LAK ΔSCF on r²SCAN geometries run on amorphous In-Ga-Zn-O (In:Ga:Zn = 4:1:1), In atom (with a share of the trapped electrons; neighbours O at 2.14, 2.23 and 2.27 Å; nearest metal In at 2.88 Å; 3.55 Å from the defect) at interstitial H (charge -1; as a hydroxyl; nearest metals Zn at 2.2 Å, In at 2.4 Å, In at 2.6 Å, Ga at 2.7 Å and Zn at 3.2 Å) (remark: not checked against measurements; a learned potential made the glass; the structure isn't a minimum in HSE06; metals trap two of the electrons, and in HSE06 such forms are almost never as stable as charge +1; includes a lasting rearrangement of the glass; without the cell's charged background, about 0.2 eV higher per unit of positive charge) finished: In 3d XPS binding energy shift vs. the mean over In atoms in the defect-free film = -0.18 eV
ωB97M-V/SMD//B3LYP-D4 with 12 explicit outer waters run on C2H3N3 binding to [Pt(H2O)4]²⁺ in water (giving [Pt(C2H3N3)(H2O)3]²⁺ + H2O), ligand, in any protonation state: 1,2,4-triazole (remark: this method missed its lab check; the method's mean absolute error on like measurements is 1.8 log units) finished: log10 of the association constant at 25 °C = 10.4, standard molar Gibbs energy of reaction at 25 °C = -59.5 kJ/mol